{"compound": "NaK2Sb", "space_group": "F-43m, #216", "method": "HSEsol", "heat of formation [eV per atom]": -0.47}
{"compound": "Cr2NaCsS4", "space_group": "Imma, #74", "method": "PBE", "heat of formation [eV per atom]": -0.74}